At the PBE+D3(BJ) level, a freestanding sheet of ordered Sb2S1.5Te1.5 (Cm, No. 8) (1 ML) shows a ΔHf of -0.12 eV/atom.